Calculated properties

formula  case  functional  remark  T_max of the ALD window (temperature scan from 50 to 400 °C) [°C]
thermal ALD of Ir on Ir(100) from Ir(acac)3, then NH3  doses: 10 Pa for 2 s then 100 Pa for 10 s, with 5 s purges, acac: acetylacetonate  a mean-field microkinetic model on optB88-vdW//rev-vdW-DF2 (worse than guessing on published processes)  this model missed its lab check; the model has no sink for the precursor's carbon, so any that stays limits growth; no sign that the precursor is stable; saturation is unsure, as dense layers rebuild the surface  400